| Crystal | Case | Method | Remark | Result |
|---|---|---|---|---|
| vacancy-compensated Ga-doped Pca2₁ Hf0.5Zr0.5O2, Ga on 6.25% of cation sites and vacancies on 1.56% of O sites | (111) film with ε_xx = ε_yy = +1% in the film plane, one Hf15Zr15Ga2O63 SQS supercell, homogeneous reversal, former spacer layers carrying the polarization afterwards and former polar layers acting as spacers | DFT (LDA) | not checked against measurements | switching barrier 43.5 meV per formula unit; energy of the reversed state relative to the start, with the dopants left in place 26.9 meV per formula unit; spontaneous polarization (half the charge switched along c) 46.4 μC/cm² |
| polar orthorhombic (Pca21) HfO2 with Sc on 3.12% of the cation sites and Ta on 3.12% of the cation sites | stress-free, one quasi-random Hf30ScTaO64 cell, lowest unconstrained path found for polarization reversal in 32 formula units | r2SCAN+rVV10 | not checked against measurements | switching barrier 58.7 meV per formula unit |
| w-Ga0.75Sc0.25N:Lu with Lu at 2.08% of cation sites | cell relaxed to zero stress, single Ga35Sc12LuN48 SQS, all units switched together via the layered hexagonal phase | DFT-PBEsol | not checked against measurements | switching barrier 236.3 meV per formula unit; energy of the reversed state relative to the start, with the dopants left in place 3.4 meV per formula unit; spontaneous polarization (half the charge switched along c) 120.3 μC/cm² |
| polar orthorhombic (space group No. 29) HfO2 co-substituted with Gd (12.5% of cation sites) and Ti (6.25% of cation sites) plus compensating O-site vacancies (3.12% of O sites) | σ = 0, Hf26Gd4Ti2O62 SQS (one configuration), lowest path found for P reversal of 32 f.u., no constraint on the path | DFT-r2SCAN | not checked against measurements; the polar phase is strongly distorted | switching barrier 51.2 meV per formula unit |
| polar orthorhombic (space group No. 29) ZrO2 co-substituted with Y (6.25% of cation sites) and Ti (3.12% of cation sites) plus compensating O-site vacancies (1.56% of O sites) | zero stress, single Zr29Y2TiO63 SQS cell, homogeneous polarization switching with polar and spacer layers interchanged | DFT-r2SCAN | not checked against measurements | switching barrier 21.7 meV per formula unit; energy of the reversed state relative to the start, with the dopants left in place 7.7 meV per formula unit; spontaneous polarization (half the charge switched along c) 45.2 μC/cm² |
| Zn and Si co-doped wurtzite AlN (8.33% and 8.33% of cation sites, respectively) | (0001)-oriented film at +3% epitaxial strain, biaxial, one Al40Zn4Si4N48 special quasirandom structure, uniform switching through the hexagonal layered (h-BN-type) phase | DFT (LDA) | not checked against measurements | switching barrier 216.3 meV per formula unit; energy of the reversed state relative to the start, with the dopants left in place 0.8 meV per formula unit; spontaneous polarization (half the charge switched along c) 123.0 μC/cm² |
| tin-doped Hf0.5Zr0.5O2 in the polar Pca2_1 phase, Sn on 18.8% of cation sites | zero external stress, single Hf13Zr13Sn6O64 SQS cell, concerted ferroelectric switching via tetragonal geometry | HSE06 on r2SCAN+rVV10 geometries | not checked against measurements | switching barrier 46.8 meV per formula unit |
| vacancy-compensated Ba-doped Pca2₁ HfO2, Ba on 3.12% of cation sites and vacancies on 1.56% of O sites | (001) thin film, in-plane biaxial strain 0%, one Hf31BaO63 quasirandom supercell, homogeneous ferroelectric switching with the path passing through the tetragonal polymorph | HSE06 on r2SCAN+rVV10 geometries | not checked against measurements; the tetragonal structure is distorted | switching barrier 70.5 meV per formula unit |